Simulation summary

Formula  Space group  Theory  N(E_F) [per eV per atom]
Hf2ZnP  #11  r2SCAN  0.45